amorphous HfO2 with 6.7 OH per nm², surface Hf atom (bonded to 6 O, and to Cl of the adsorbate; 1.3 Å below the adsorbate-free surface's top heavy atom) beside reacted SiH3Cl (split into SiH3 (on O) and Cl (on Hf)), coverage 0.84 per nm² / r2SCAN on r2SCAN+rVV10 geometries (remark: one small patch, and a learned potential made the glass; other products may be lower) / initial-state Bader charge of Hf (no core hole): 2.66 e / Bader atomic charge q(Hf) in the core-hole final state, hole charge counted: 2.78 e
Hf on Ta's site in amorphous Ta39Al14N47, mean over sites / r²SCAN (remark: a learned potential made the glass) / Bader charge on the Hf atom: 1.85 e / Hf Bader volume: 12.7 Å³ / local magnetic moment of Hf: 0 Bohr magnetons / distance between Hf and the closest atom: 2.15 Å
added Hf atom in a-W36Si14N50, largest interstitial voids as initial sites, relaxed, arithmetic mean over sites / r²SCAN (remark: a learned potential made the glass) / Hf Bader charge in the transition state for the lowest-barrier migration hop: 2.14 e / VB(Hf) at the TS of the lowest-Ea hop: 12.7 Å³ / magnetic moment of Hf at the easiest hop's saddle: 0 Bohr magnetons / distance from Hf to its nearest atom at the easiest hop's saddle: 2.07 Å
β-Si3N4 (0001) facet functionalized with NH2 at 6.0/nm² and NH at 6.0/nm², Hf atom (in a molecule with no bond to the surface; bonded to O and 11 C) of intact adsorbed Hf(MeCp)2Me(OMe), adsorption density 0.67 nm⁻² / r2SCAN on r2SCAN+rVV10 geometries / initial-state Bader charge of Hf (no core hole): 2.21 e / Bader atomic charge q(Hf) in the core-hole final state, hole charge counted: 2.13 e / extra electrons in the adsorbate's Bader volumes with the core hole relative to the ground state (overestimate of charge transfer): 0.06
Ta in Im-3m, no. 229, Hf on a lattice site (Hf_Ta) / r²SCAN / Bader charge on Hf: 0.93 e / magnetic moment on the Hf atom: 0 Bohr magnetons / defect relaxation volume: 3.5 Å³ / minimum Hf-Ta distance: 2.92 Å
NbN in P-6m2, no. 187, vacancy-mediated migration of Hf, replacing niobium, with a niobium-site vacancy as its partner / r²SCAN / net atomic charge of Hf from Bader analysis, lowest-energy state: 1.99 e / μ(Hf) in the lowest-energy state: 0 Bohr magnetons / relaxation volume Ω_rel of the lowest-energy state: -2.9 Å³ / shortest Hf–N interatomic distance in the most stable configuration: 2.21 Å
rhombohedral LaAlO3, Hf–N complex (Hf_Al–N_O), charge +2, atom: Hf with 5 O at 2.01 to 2.03 Å and 1 N at 2.13 Å, part of the defect / r²SCAN / ground-state partial charge on hafnium from Bader analysis: 2.50 e
Si(111)-2×2 with adatoms plus rest atoms, clean, Hf atom (bonded to 4 Cl, and to Si of the surface) of intact adsorbed HfCl4, adsorption density 0.65 nm⁻² / r2SCAN on r2SCAN+rVV10 geometries (remark: the real surface's full reconstruction is left out; partly dissociated, with a bond stretched by over 18%; at best metastable, as a reacted form is lower; less sure, as electrons probably drifted into a level that the hole pulls down) / Bader atomic charge q(Hf) in the core-hole final state, hole charge counted: 1.90 e / extra electrons in the adsorbate's Bader volumes with the core hole relative to the ground state (overestimate of charge transfer): 0.72
monoclinic HfO2(010) between TiN(001) electrodes with 3.7 more O per nm², Hf atom (bonded to 5 O at 1.94 to 2.25 Å and 1 H at 2.21 Å; bonded to the added H; 3.0 Å into the monoclinic HfO2(010) from the electrode's outer plane) at H on O's site (2.0 Å into the monoclinic HfO2(010) from the electrode's outer plane) in a stack / r²SCAN (remark: one small model of the interface) / ground-state atoms-in-molecules (AIM) charge on Hf: 2.66 e / number of extra electrons on the core-ionised atom in bands within approximately 1 eV of the Fermi level: 0.41
α-cristobalite SiO2(101) with 4.9 single silanols per nm², Hf atom (in C6H17HfN2S; bonded to 2 N and S, and to 2 O of the surface) of the adsorbed product of the step O-Hf(NEtMe)3* + H2S → O-Hf(NEtMe)2(SH)* + HNEtMe (earlier: Hf(NEtMe)4 binds at O-H and loses NEtMe as HNEtMe), coverage 0.61 per nm² / r2SCAN on r2SCAN+rVV10 geometries (remark: the product may have lower forms) / initial-state Bader charge of Hf (no core hole): 2.37 e / Bader atomic charge q(Hf) in the core-hole final state, hole charge counted: 2.37 e / extra electrons in the adsorbate's Bader volumes with the core hole relative to the ground state (overestimate of charge transfer): 0.21
Mo in Im-3m, no. 229, (100) cleavage with Hf replacing Mo atoms at the fracture plane, Hf at the cleaved surface after relaxation, Hf areal density 2.52 nm⁻², i.e. 1 per 4 in-plane primitive cells, uncharged cell, interlayer spacing 1.58 Å at the cut / r²SCAN (remark: r2SCAN probably overstates the clean faces' magnetism) / Bader charge on Hf: 0.92 e / minimum Hf-Mo distance: 2.829 Å / height of hafnium relative to the outermost substrate atom: 0.33 Å